Formula & Functional & Ionization potential (IP) [eV] & experiment \\
\hline
rock-salt NaI (100) surface & r2SCAN+rVV10 & 6.2 & NaI (Fm-3m): ionisation energy 7.3 eV (photoemission threshold) \\